First-principles data

Crystal  Symmetry  System  Functional  Remark  Result
niobium tungsten oxide (NbWO5)  P4/nmm, tetragonal  -  DFT-r2SCAN  doubtful  mean nearest-neighbor separation 1.808 Å; cell parameter a 7.039 Å; c lattice constant 4.001 Å; mean separation ⟨d⟩ between tungsten and its 4 closest neighbors 1.805 Å
magnesium palladium antimonide (Mg2Pd3Sb)  P-3m1, trigonal  (11-20)-oriented surface, 6.8 Å film  DFT-r2SCAN  -  mean nearest-neighbor separation 2.678 Å; vertical distance between the film's topmost and bottommost nuclei 5.023 Å; closest atom–atom distance 2.586 Å
praseodymium copper antimonide (PrCuSb2)  P4/nmm, tetragonal  (1 0 0)-oriented surface, 6.5 Å film  DFT-PBEsol  -  mean nearest-neighbor separation 2.814 Å; vertical distance between the film's topmost and bottommost nuclei 4.658 Å; closest atom–atom distance 2.532 Å
CaAuInGa intermetallic  Cmc2_1, orthorhombic  (0 1 0)-oriented surface, 15.8 Å film  DFT-r2SCAN  -  mean nearest-neighbor separation 2.827 Å; vertical distance between the film's topmost and bottommost nuclei 13.99 Å; closest atom–atom distance 2.681 Å
magnesium lead tin sulfide (Mg2Pb2SnS5)  R3m, rhombohedral  (11-20)-oriented surface, 7.9 Å film  DFT-HSE06  -  mean nearest-neighbor separation 2.529 Å; vertical distance between the film's topmost and bottommost nuclei 7.216 Å; closest atom–atom distance 2.436 Å
silver tin selenide (Ag2SnSe3)  -  film with its surfaces parallel to the (010) planes, about 13 Å thick ({110} on the underlying cubic axes), with Te for the outermost Se  DFT-PBEsol  -  mean nearest-neighbor separation 2.566 Å; z_max − z_min of the atomic positions 11.30 Å; substituent–host NN distance in the slab 2.695 Å
Cs2In2As2O  C2/m, monoclinic  (0 1 0)-oriented surface, 10.8 Å film  DFT-HSE06  -  mean nearest-neighbor separation 2.534 Å; vertical distance between the film's topmost and bottommost nuclei 9.056 Å; closest atom–atom distance 2.012 Å
strontium yttrium silver selenide (SrYAgSe3)  P2_1/m, monoclinic  (1 0 0)-oriented surface, 8.0 Å film  DFT-PBEsol  -  mean nearest-neighbor separation 2.686 Å; vertical distance between the film's topmost and bottommost nuclei 7.173 Å; closest atom–atom distance 2.620 Å
vanadium silver sulfide (V3AgS6)  R-3, rhombohedral  (11-20)-oriented surface, 10.9 Å film  DFT-PBEsol  -  mean nearest-neighbor separation 2.257 Å; vertical distance between the film's topmost and bottommost nuclei 10.40 Å; closest atom–atom distance 2.167 Å
MnFePtNi3 intermetallic  P4mm, tetragonal  (1 1 0)-oriented surface, 7.4 Å film  DFT-PBEsol  -  mean nearest-neighbor separation 2.428 Å; vertical distance between the film's topmost and bottommost nuclei 6.017 Å; closest atom–atom distance 2.365 Å
VSn2 intermetallic  -  film with its surfaces parallel to the (0001) planes, about 7 Å thick, with Pb for the outermost Sn  DFT-PBEsol  -  mean nearest-neighbor separation 2.854 Å; z_max − z_min of the atomic positions 5.612 Å; substituent–host NN distance in the slab 3.039 Å
tin telluride (SnTe5)  P2/m, monoclinic  (1 0 0)-oriented surface, 5.5 Å film  DFT-r2SCAN  -  mean nearest-neighbor separation 3.032 Å; vertical distance between the film's topmost and bottommost nuclei 3.314 Å; closest atom–atom distance 2.998 Å